According to ωB97X-D3(BJ), gaseous SiCl2(OSiMe3)⁻ (singlet, anion of: dichloro(trimethylsiloxo)silicon) has a shortest Si-Cl distance (center to ligand) of 2.235 Å, a longest Si-Cl distance (center to ligand) of 2.251 Å, a Si-O distance (center to ligand) of 1.683 Å, a Cl-Si-Cl angle (at the central atom) of 96 degrees and a Cl-Si-O angle (at the central atom) of 98 degrees.
At the DFT (r2SCAN) level, an extra Ni atom in amorphous CaMgSi2O6 (charge +2, Fermi level at mid-gap, mean over cells' lowest sites) (remark: not checked against measurements; a learned potential made the glass) shows a solution energy (against bulk Ni) of 1.53 eV and a solution energy (against a free Ni atom) of -3.06 eV.
According to r2SCAN on r2SCAN+rVV10 geometries, intact adsorbed SiMe3(NHSiMe3) on Ir(111), with a quarter layer of O in fcc hollows (2×2) (coverage 0.98 per nm²) has a work function with the adsorbate of 4.90 eV.
At the DFT (PBEsol) level, the band of the scissor of BH2 bonded to Ge and Si (one mode per cell) at the reacting site after the step B2H6(g) → BH3* + BH3(g) (at the two atoms of one dimer (bare Si and bare Ge)) on (001) face of silicon (2×1 structure, rest of the surface covered with H) (supercell cross-section 2.4 nm²) (remark: the product may have lower forms) shows a harmonic wavenumber of 1011 cm-1.
According to r2SCAN + SOC, Ca₂Pd₂Ag (space group Immm, orthorhombic) (r2SCAN-relaxed structure, a < b < c) has a mean Fermi velocity of 8.07 ×10⁵ m/s.
According to ωB97X-D3(BJ), gaseous WO2(NEtMe)2⁻ (doublet, anion of: bis(ethylmethylamido)dioxotungsten) has a zero-point energy of 6.154 eV.
According to HSE06 + transition-state theory with r2SCAN prefactors, vacant O site in amorphous In–Zn oxide (In:Zn = 2:1) (structure 1, 168 atoms per cell) (remark: a learned potential made the glass; not checked against measurements) has an activation energy of the defect's diffusivity (charge +2, 100 to 400 °C) of 0.82 eV and a log10 of the diffusivity's Arrhenius prefactor in cm²/s (charge +2, 100 to 400 °C) of -0.6.
At the rev-vdW-DF2 level, 2L α-In₂Se₃ (tetrahedral sides inward, AcBbA/BcCaB → AcBbA/CaAbC sliding) (εxx = εyy = +2%, atomic planes listed from the bottom, A/B/C for anions and a/b/c for cations) (remark: not checked against measurements; a layer's own planes slip at some shifts, so it may keep its form only by symmetry; sensitive to the choice of valence shells) shows an energy of a shear domain wall (Frenkel-Kontorova model) of 0.639 eV/nm, an energy of a tensile domain wall (Frenkel-Kontorova model) of 1.147 eV/nm and a width of a tensile domain wall (Frenkel-Kontorova model) of 5.68 nm.
At the rev-vdW-DF2 level, a 3-atom W cluster on monolayer MoSe2 (lowest form found, unreacted with the surface) (remark: the same calculation in r2SCAN+rVV10 missed its lab check; rests on an intact structure that is metastable against reacting with the surface; the flat form isn't level) shows a binding energy per atom against isolated adatoms (positive if bound) of 2.67 eV, an energy to detach one atom as an isolated adatom of 4.36 eV, an energy per atom relative to the bulk metal of 4.33 eV and a binding energy per atom against free atoms (positive if bound) of 4.40 eV.
According to transition-state theory on ωB97M-V//r2SCAN+rVV10, the reaction C3H9OSi* + H* → C3H10OSi at a full inhibitor layer of methoxytrimethylsilane (bound by SiMe3(OMe) + H* → SiC3H9* + CH4O; 2.5 per nm²) on a-HfO₂ with an OH site density of 6.7 sites/nm² (simulation cell cross-section 1.19 nm²) (remark: r2SCAN+rVV10 missed its lab check on layers' densities and losses; one patch of a glass that a learned potential made) has a Arrhenius activation energy of the forward reaction (250 °C) of 0.78 eV, a log10 of the rate constant of the forward reaction in s⁻¹ (250 °C) of 4.9, a log10 of the reverse rate constant in s⁻¹ (250 °C) of 12.9, a Arrhenius activation energy of desorption of the gaseous product (250 °C) of 1.45 eV and a log10 of the rate constant of desorption of the gaseous product in s⁻¹ (250 °C) of 4.4.
According to harmonic transition-state theory on RPBE//rev-vdW-DF2, the reaction CHC(C)C* → CCC* + CH* on Ru(10-15) has a log10 of the forward rate constant in s⁻¹ (200 °C) of 7.2, a log10 of the forward rate constant in s⁻¹ (300 °C) of 8.3, a log10 of the forward rate constant in s⁻¹ (400 °C) of 9.0 and a log10 of the backward rate constant in s⁻¹ (300 °C, per site at unit coverages) of 0.6.
According to HSE06 on r2SCAN geometries, a Ga atom (bonded to 4 O; 3.84 Å from the defect) at an O vacancy (charge +2; the missing O was bonded to 3 Ga; nearest metals Ga at 2.1 Å, Ga at 2.4 Å, Ga at 3.0 Å, Ga at 3.2 Å and Ga at 3.5 Å) in Ga₂O₃ with an amorphous structure (remark: such values missed their lab check; a learned potential made the glass; the structure isn't a minimum in HSE06; includes a lasting rearrangement of the glass) has a quadrupole coupling C_Q of ⁷¹Ga of 33.9 MHz.
At the HSE06 on r2SCAN+rVV10 geometries level, monoclinic (P21/c) Hf0.5Zr0.5O2 with Al on 12.5% of the cation sites and Ta on 12.5% of the cation sites (stress-free, one quasi-random Hf12Zr12Al4Ta4O64 cell) (remark: not checked against measurements) shows a calculated band gap (counting any defect levels) of 4.98 eV.
According to r2SCAN+rVV10, an isolated slab with 8 metal-atom layers built from bulk P42/nmc ZrO₂ in the (100) orientation (orientation given for a 3.6 × 3.6 × 5.2 Å bulk cell, each surface with 1 NH in place of 1 O per 37 Å²) (remark: the same calculation in HSE06 missed its lab check; it may have no barrier to the lower form; sensitive to the arrangement of H; only metastable; the k-mesh can miss a band edge) has an ionisation energy (from the bulk band edge, mean of both faces) of 6.55 eV.
According to r2SCAN+rVV10, a gain peak (mostly the O-H stretch of hydrogen-bonded OH bonded to Si) in the infrared difference spectrum (after less before, reacting groups only, field normal to the surface, 20 cm-1 line width) of the step O-H* + SiMe3(NMe2) → O-SiMe3* + HNMe2 on 4H-SiC(0001) with one Si–OH bond at every outermost Si atom (supercell cross-section 1.0 nm²) (remark: not checked against measurements; an idealized termination; the product may have lower forms) has an infrared intensity gained (per cell, as that of one line of the same height) of 82 km/mol.
At the ωB97M(2)//PBE0-D3(BJ) level, the gas-phase reaction Al(CH3CH(CH3)O)(C2H5)2 → AlH(CH3CH(CH3)O)(C2H5) + C2H4 (remark: the same calculation in ωB97M-V missed its lab check on main-group barriers) shows an activation enthalpy at 298 K (one step) of 156.1 kJ/mol.